Computed values

When Na+In co-substituted rocksalt ZnO (cation-site fractions: 8.33% Na, 8.33% In) (fully relaxed Zn40Na4In4O48 supercell, one special quasi-random structure) is calculated with PBEsol (remark: the same calculation in r2SCAN+rVV10 missed its lab check), the energy relative to the wurtzite phase is 117.7 meV per formula unit.
We ran r2SCAN on an In atom (bonded to 5 O; 3.66 Å from the defect) at an O vacancy holding one H (charge -1; as H on metal; the missing O was bonded to 2 In and 1 Ga; nearest metals Ga at 1.9 Å, In at 2.2 Å, In at 2.3 Å, In at 3.0 Å and In at 3.6 Å) in amorphous In-Ga oxide (In:Ga = 2:1) (remark: not checked against measurements; a learned potential made the glass; it may ionize in a larger cell; metals trap two of the electrons, and in HSE06 such forms are almost never as stable as charge +1; includes a lasting rearrangement of the glass; without the cell's charged background, about 0.2 eV higher per unit of positive charge; with the core hole its sign may differ) and found that its initial-state In 1s binding-energy shift (relative to its element's mean in the defect-free film) is -0.03 eV and its initial-state In 1s binding-energy shift (relative to the same atom without the defect) is -0.07 eV.
We ran HSE06 on r2SCAN geometries on an O atom (bonded to 2 In and 1 Ga; 2.50 Å from the defect) at interstitial H (charge -1; as H on metal; nearest metals In at 1.8 Å, In at 2.3 Å, Ga at 2.4 Å, Ga at 2.6 Å and Ga at 2.9 Å) in a-In-Ga-O (cation ratio In:Ga = 3:1) (remark: such values missed their lab check; a learned potential made the glass; it may ionize in a larger cell; usually not the lowest form at this charge) and found that its quadrupole coupling C_Q of ¹⁷O is 4.67 MHz.
We ran PBEsol ΔSCF on r2SCAN+rVV10 geometries on a W atom (in F5W; bonded to 5 F, and to O of the surface) of the adsorbed product of the step WF6 → WF5* + F* on Ru(0001), with a quarter layer of O in hcp hollows (2×2) (coverage 0.99 per nm²) (remark: its lab check passed, but had no case like this; its calibration, in a metal, may not carry over; the product may have lower forms; less sure for a transition metal in a compound) and found that its core-level W 4f7/2 binding energy (from the Fermi level, calibrated to one measured line) is 34.25 eV.
When the S_C–Ga_Si center in 4H-silicon carbide (charge-state-specific ground-state geometry) is calculated with r2SCAN (remark: not checked against measurements), the relaxation volume (charge +1, Fermi level at the valence band top) is 13.3 Å³, the relaxation volume (charge +1, Fermi level at the conduction band bottom) is 13.6 Å³, the slope of the formation energy with tensile biaxial strain in the (001) plane (charge +1, Fermi level at the valence band top) is -373 meV/%, the slope of the formation energy with tensile strain under uniaxial stress along [100] (charge +1, Fermi level at the valence band top, minimum over orientations) is -163 meV/% and the slope of the formation energy with tensile strain under uniaxial stress along [100] (charge +1, Fermi level at the valence band top, maximum over orientations) is -142 meV/%.
When an O atom (neighbours Zn at 1.90 Å (which has 4 O), Zn at 1.92 Å (4 O), Zn at 1.93 Å (4 O)) in a-Ga-Zn-O (cation ratio Ga:Zn = 1:2) (sample 7, generated by quenching, no defect introduced, smeared by 1 eV, energy axis anchored to the peak position measured for ZnO) is calculated with LAK with a full core hole on r2SCAN geometries (remark: not checked against measurements; a learned potential made the glass), the peak cross-section of the O K-edge absorption (1st of 3 peaks) is 0.79 Mb, the peak cross-section of the O K-edge absorption (2nd of 3 peaks) is 0.88 Mb and the peak cross-section of the O K-edge absorption (3rd of 3 peaks) is 0.62 Mb.
When zinc-blende-type GaN alloyed with Be and Sn at cation fractions of 25% and 25%, respectively (fully relaxed Ga24Be12Sn12N48 supercell, one special quasi-random structure) is calculated with r2SCAN+rVV10, the mean Bader charge of Ga is 1.63 e, the mean Bader charge of Sn is 2.00 e, the mean Bader charge of Be is 1.73 e and the mean Bader charge of N is -1.75 e.
We ran r2SCAN on an O atom (bonded to 3 In and 1 Ga; 3.54 Å from the defect) at an O vacancy holding one H (charge +1; as H on metal; the missing O was bonded to 3 In and 1 Ga; nearest metals In at 2.1 Å, In at 2.3 Å, In at 2.3 Å, Ga at 2.4 Å and Ga at 3.7 Å) in non-crystalline In–Ga–Zn oxide with [In]:[Ga]:[Zn] = 3:2:1 (remark: such values missed their lab check; a learned potential made the glass) and found that its quadrupole coupling C_Q of ¹⁷O is 4.71 MHz and its field-gradient asymmetry η is 0.45.